First-principles data

DFT-r2SCAN predicts that an H atom (neighbours In at 1.88 Å (which has 4 O), In at 1.97 Å (4 O); nearest O at 2.73 and 2.85 Å) at an O vacancy holding one H (charge 0; as H on metal; the missing O was bonded to 3 In; nearest metals In at 2.3 Å, In at 2.3 Å, In at 3.0 Å, Zn at 3.2 Å and Ga at 3.2 Å) in low-density a-InGaZnO4 model with ρ = 4.75 g·cm⁻³ (remark: not checked against measurements; a learned potential made the glass; this form is never the stable one in HSE06) has an isotropic ¹H hyperfine coupling of 64 MHz, a principal ¹H hyperfine value (smallest in size) of 62.4 MHz, a principal ¹H hyperfine value (middle in size) of 62.7 MHz and a principal ¹H hyperfine value (largest in size) of 67.0 MHz.